First-principles data

With HSEsol, we obtain for La6SnBi (P4/mmm) an electronic DOS in a window of about ±0.4 eV centered on the Fermi energy of 1.031 states/eV per atom.

With HSE12s, we obtain for the neutral V_Pt defect in PtIn5 (I4/mcm) (24-atom cell) an electronic DOS in a window of about ±0.4 eV centered on the Fermi energy of 0.299 states/eV per atom.

With r2SCAN+rVV10, we obtain for the Pt_Ni defect in hcp nickel (P63/mmc) (1 in 36) an electronic DOS in a window of about ±0.4 eV centered on the Fermi energy of 1.395 states/eV per atom, a degree of spin polarisation around EF of -78.15 %, a M_tot per cell of 24.33 μB and a largest local spin magnetic moment μ_spin of 0.773 μB.

With HSE12s+SOC, we obtain for TaWO4 (Pmn21) an electronic DOS in a window of about ±0.4 eV centered on the Fermi energy of 0.193 states/eV per atom.

Calculations on the Se_P defect in LaYP2 (R-3m) (7.14% Se) with DFT-HSE06 yield an electronic DOS in a window of about ±0.4 eV centered on the Fermi energy of 0.108 states/eV per atom.

With rMS-RPBEl, we obtain for gamma-Nb4N3 (I4/mmm) an electronic DOS in a window of about ±0.4 eV centered on the Fermi energy of 0.393 states/eV per atom.

Calculations on ZrV7C4S4 (Cmc21) (far pair) with DFT-PBEsol yield an electronic DOS in a window of about ±0.4 eV centered on the Fermi energy of 0.658 states/eV per atom and an E_int of the pair (< 0 for attraction) of -0.029 eV.

Calculations on YCoIr4 (Cmmm) with DFT (LDA) yield an electronic DOS in a window of about ±0.4 eV centered on the Fermi energy of 1.302 states/eV per atom.

Calculations on O substituting for F (2-fold site) in AgBF5 (P4/n) (10% O) with DFT-HSE06 yield an electronic DOS in a window of about ±0.4 eV centered on the Fermi energy of 0.208 states/eV per atom.

Calculations on Co2NiCu3 (P3m1) with OFR2 yield an electronic DOS in a window of about ±0.4 eV centered on the Fermi energy of 0.800 states/eV per atom, a degree of spin polarisation around EF of -43.94 % and a largest local spin magnetic moment μ_spin of 1.683 μB.

With DFT-HSE06, we obtain for the neutral Ru_Ti defect in TiTaMoRu (F-43m) (32-atom cell) an electronic DOS in a window of about ±0.4 eV centered on the Fermi energy of 0.482 states/eV per atom.

Calculations on HfTi3Al2C2 (P3m1) with DFT-r2SCAN yield an electronic DOS in a window of about ±0.4 eV centered on the Fermi energy of 0.352 states/eV per atom.

Calculations on Ti4MoAl3 (P4/mmm) with r2SCAN+SOC yield an electronic DOS in a window of about ±0.4 eV centered on the Fermi energy of 0.773 states/eV per atom.

Calculations on Ti8AlS9 (R3m) (far pair) with DFT-PBEsol yield an electronic DOS in a window of about ±0.4 eV centered on the Fermi energy of 0.368 states/eV per atom.

With DFT-PBEsol, we obtain for Sc4Ni2GaGe4 (C2/m) an electronic DOS in a window of about ±0.4 eV centered on the Fermi energy of 0.473 states/eV per atom, a VRH shear modulus G of 65.28 GPa, a Hill-averaged Young's modulus of 164.2 GPa, a Poisson's ratio (Voigt–Reuss–Hill average) of 0.258, a longitudinal sound speed in the polycrystalline material of 5.739 km/s and a polycrystalline shear wave velocity of 3.279 km/s.

Calculations on the Ge_Al defect in vanadium aluminum carbide MAX phase (1 in 8) with SOGGA yield an electronic DOS in a window of about ±0.4 eV centered on the Fermi energy of 0.533 states/eV per atom.

With OFR2, we obtain for the Pb_Sb defect (5-fold site) in LaCu2Sb2 (Cmme) (1 in 12) an electronic DOS in a window of about ±0.4 eV centered on the Fermi energy of 0.273 states/eV per atom.

With DFT-r2SCAN, we obtain for the neutral V_Pt defect (site 1 of 3) in La4Pt3Zn (Pmm2) (32-atom cell) an electronic DOS in a window of about ±0.4 eV centered on the Fermi energy of 0.804 states/eV per atom.

With r2SCAN+rVV10, we obtain for the neutral As_Co defect in LaCoAs2 (P4/nmm) (32-atom cell) an electronic DOS in a window of about ±0.4 eV centered on the Fermi energy of 0.501 states/eV per atom, a degree of spin polarisation around EF of -6.04 %, a M_tot per cell of 8.485 μB and a largest local spin magnetic moment μ_spin of 1.381 μB.

Calculations on the neutral Mg_Ca defect in Ca4Mg (I4/m) (25-atom cell) with DFT-HSE06 yield an electronic DOS in a window of about ±0.4 eV centered on the Fermi energy of 0.831 states/eV per atom.

With r2SCAN+rVV10, we obtain for ordered La3SnTe1.5S0.5 (P-1) an electronic DOS in a window of about ±0.4 eV centered on the Fermi energy of 0.408 states/eV per atom.

Calculations on Zr5Ge4 (P63/mcm) with r2SCAN+SOC yield an electronic DOS in a window of about ±0.4 eV centered on the Fermi energy of 0.484 states/eV per atom.

With r2SCAN+SOC, we obtain for Mo substituting for Nb in MgNbPd6 (P4/mmm) (1 in 4) (remark: doubtful) an electronic DOS in a window of about ±0.4 eV centered on the Fermi energy of 0.461 states/eV per atom.

Calculations on a neutral Co-on-B antisite in LaFeCoB2 (I-4m2) (25-atom cell) with DFT-r2SCAN (remark: doubtful: the average over energy may be far from the value at the Fermi level itself, and can even change the other way) yield an electronic DOS in a window of about ±0.4 eV centered on the Fermi energy of 0.773 states/eV per atom.

Calculations on the W_Pu defect in plutonium monoantimonide (Fm-3m) (6.25% W) with DFT-r2SCAN yield an electronic DOS in a window of about ±0.4 eV centered on the Fermi energy of 1.259 states/eV per atom, a degree of spin polarisation around EF of 94.64 %, a M_tot per cell of 78.01 μB and a largest local spin magnetic moment μ_spin of 5.078 μB.

With HSE12, we obtain for the neutral Ti_Hf defect in ordered Hf0.5Ti0.5In0.5Al0.5 (P4mm) (32-atom cell) an electronic DOS in a window of about ±0.4 eV centered on the Fermi energy of 0.471 states/eV per atom.

With BEEF-vdW, we obtain for a neutral Y vacancy (6-fold site) in Y3Al2 (P4/mbm) (30-atom cell) an electronic DOS in a window of about ±0.4 eV centered on the Fermi energy of 1.258 states/eV per atom.

With optB88-vdW, we obtain for the neutral Sn_Pd defect in PdCuSn4 (Fmmm) (24-atom cell) (remark: doubtful) an electronic DOS in a window of about ±0.4 eV centered on the Fermi energy of 0.418 states/eV per atom.

Calculations on the Cd_Al defect (site 2 of 2) in ordered Sc4.5Al1.5N (P-3m1) (1 in 6) with DFT-r2SCAN yield an electronic DOS in a window of about ±0.4 eV centered on the Fermi energy of 0.736 states/eV per atom.

Calculations on Te substituting for P (4-fold site) in Y2Ir4CuP3 (P-4m2) (1 in 12) with r2SCAN+SOC (remark: doubtful: the average over energy may be far from the value at the Fermi level itself, and can even change the other way) yield an electronic DOS in a window of about ±0.4 eV centered on the Fermi energy of 0.352 states/eV per atom.

Calculations on AuCu3-type YbPd3 with DFT-r2SCAN (remark: doubtful) yield an electronic DOS in a window of about ±0.4 eV centered on the Fermi energy of 4.505 states/eV per atom, a VRH shear modulus G of 43.55 GPa, a Hill-averaged Young's modulus of 117.4 GPa, a second-order elastic constant C44 of 65.60 GPa, a Poisson's ratio (Voigt–Reuss–Hill average) of 0.348 and a longitudinal sound speed in the polycrystalline material of 3.934 km/s.

Calculations on the Ti_Hf defect in HfNbZn2 (P4/mmm) (1 in 8) with DFT-PBEsol yield an electronic DOS in a window of about ±0.4 eV centered on the Fermi energy of 0.656 states/eV per atom.